Q: What does r²SCAN give for K2Zr6C3O6(0001) [P-31m]?
A: The workfunction is 1.98 eV.

Q: What does r²SCAN give for AcSn3(10-12) [P63/mmc]?
A: The workfunction is 3.74 eV.

Task: estimate the r²SCAN result for FeCoSn4 [I422].
Answer: largest atom-resolved magnetic moment 2.54 Bohr magnetons, saturation magnetisation μ_0M_s 0.00 T, unsigned degree of spin polarisation at E_F 0.00 % and min(E_non-FM) − E_FM -7 meV per magnetic atom

Q: What does r2SCANh give for CaCu16In8B7Se31Br [P1]?
A: The cell volume per atom is 21.2 Å3/atom.

Task: estimate the r2SCAN+rVV10 result for Bi7MoO8(NO3)8 [Cm].
Answer: theoretical density 5.98 g/cm^3, formation energy with respect to competing phases 145 meV per atom and cohesive energy of the solid 3.95 eV per atom

Task: estimate the r²SCAN result for Pb2ScHf6N6 [P-3m1].
Answer: cell volume per atom 14.8 Å3/atom

Q: What does r²SCAN give for hafnium dinitride(111) [I4/mcm]?
A: The workfunction is 4.52 eV.

Task: estimate the r²SCAN result for Sr2Bi2O5 [Pnma].
Answer: bulk modulus B_0 50 GPa

Task: estimate the r2SCAN+rVV10 result for Rh5Zn2In5(132) [Pmn21].
Answer: surface energy σ 1.38 J m⁻²

Task: estimate the HSE06 result for Al2SbP [I-42d].
Answer: computed smallest valence-to-conduction band separation at the same k-point 1.80 eV

Q: What does r²SCAN give for SrIrSb [P213]?
A: The theoretical density is 8.10 g/cm^3, the cohesive energy of the solid is 4.52 eV per atom and the electronic DOS g(E_F) is 0.205 per eV per atom.

Task: estimate the r2SCAN+rVV10 result for PbGd4Se3 [R-3m].
Answer: net spin moment 0.00 μ_B/atom

Task: estimate the HSE06 result for AgCuSc2O4 [R-3m].
Answer: computed smallest valence-to-conduction band separation at the same k-point 3.50 eV and computed energy gap including spin-orbit interaction 3.10 eV

Q: What does r²SCAN give for alpha-ThNi2P2?
A: The bulk modulus B_0 is 152 GPa.

Q: What does r²SCAN give for Li3In17N18 [Cm]?
A: The modulus of rigidity is 56 GPa and the modulus of elasticity is 147 GPa.

Q: What does HSE06 give for Bi4(TeO3)4ICl3 [P1]?
A: The net spin moment is 0.00 μ_B/atom.

Task: estimate the r²SCAN result for LiCaLaWO6 [Pc].
Answer: Debye average elastic wave velocity (v_m) 3.17 km s⁻¹, highest acoustic velocity v_max over all propagation directions 5.70 km s⁻¹, slowest speed of sound in any crystal direction 2.31 km s⁻¹, acoustic impedance Z (polycrystal) 33.0 MRayl and amorphous limit of the lattice thermal conductivity at 300 K from the Cahill model 1.02 W m⁻¹ K⁻¹

Q: What does r²SCAN give for Pt2Au3 [R-3m]?
A: The ΔE_f is 0.03 eV per atom.

Q: What does r²SCAN give for NbMn6Ge6 [P6/mmm]?
A: The cell volume per atom is 13.9 Å3/atom.

Q: What does r²SCAN give for CeIn5(BO3)6 [P-3]?
A: The bulk modulus B_0 is 165 GPa.

Q: What does r2SCAN+rVV10 give for MgIrAl2 [P4/mmm]?
A: The cell volume per atom is 16.2 Å3/atom.

Q: What does r²SCAN give for the (001) surface of Ti2CN [P4/nmm] (slab: large)?
A: The hydrogen adsorption energy calculated with the r²SCAN functional is 0.59 eV.

Task: estimate the r²SCAN result for Sr3Ca3RhPd2(010) [Pnma].
Answer: surface energy σ 0.60 J m⁻²

Task: estimate the r²SCAN result for TiMo2B4(015) [Immm].
Answer: surface energy σ 2.74 J m⁻²

Q: What does r²SCAN give for Rb2Pt2CuAg [C2/m]?
A: The cell volume per atom is 27.9 Å3/atom.

Task: estimate the r2SCAN+rVV10 result for Cs2Ba2SrO4 [C2/m].
Answer: theoretical density 5.16 g/cm^3, formation energy with respect to competing phases 171 meV per atom and cohesive energy of the solid 4.31 eV per atom

Q: What does r²SCAN give for HfTi2C2Bi [P63/mmc]?
A: The cell volume per atom is 14.7 Å3/atom.

Task: estimate the r²SCAN result for the (001) surface of CaLuCuS3 [Pnma].
Answer: surface energy σ 0.72 J m⁻²

Task: estimate the r²SCAN result for dicobalt germanide(013) [Pnma].
Answer: surface energy σ 1.40 J m⁻²

Q: What does r²SCAN give for FeAlB(010) [Cmcm]?
A: The surface energy σ is 1.11 J m⁻².

Task: estimate the derived from HSE06, and from the study of doping limits (r2SCAN, against HSE06's band edges) result for Li2MgSiTe4 [I-4].
Answer: width of the Fermi-level window between the doping limits 0.71 eV

Task: estimate the HSE06 result for BaCa(O2)2 [P4/mbm].
Answer: computed smallest valence-to-conduction band separation at the same k-point 3.61 eV and computed energy gap including spin-orbit interaction 3.61 eV